Ag2GaAlO4 (P2/c, monoclinic) was studied in DFT (r2SCAN), where its magnetic moment per atom equals 0.0 μB per atom.
Within DFT (r2SCAN), beta-Zr (Im-3m) is found to have a magnetic moment per atom of 0.0 μB per atom.
Within DFT (r2SCAN), YFeB2 (Pnma) is found to have a magnetic moment per atom of 0.0 μB per atom.
BaAg2BiSb (P4/nmm, tetragonal) was studied in r2SCAN+rVV10, where its magnetic moment per atom equals 0.0 μB per atom.
Within r2SCAN+rVV10, K4MgF6 (R-3c, rhombohedral) is found to have a magnetic moment per atom of 0.0 μB per atom.
Within DFT (r2SCAN), CoTaTe3 (P21/m) (remark: the magnetic order is undecided) is found to have a magnetic moment per atom of 0.0 μB per atom.
Ca3CdSe4 (P-43m, cubic) was studied in r2SCAN+rVV10, where its magnetic moment per atom equals 0.0 μB per atom.
Within r2SCAN+rVV10, CuZn16Sn15Sb16As16 (P1, triclinic) is found to have a magnetic moment per atom of 0.0 μB per atom.
TiO(SO4) (C2/c) was studied in r2SCAN+rVV10, where its magnetic moment per atom equals 0.0 μB per atom.
Mg9Si5 (P63/m) was studied in r2SCAN+rVV10, where its magnetic moment per atom equals 0.0 μB per atom.
TaMnIr2 (Fm-3m) was studied in DFT (r2SCAN), where its magnetic moment per atom equals 1.4 μB per atom.
Ce3GeO8 (I-42m, tetragonal) was studied in DFT (r2SCAN), where its magnetic moment per atom equals 0.0 μB per atom.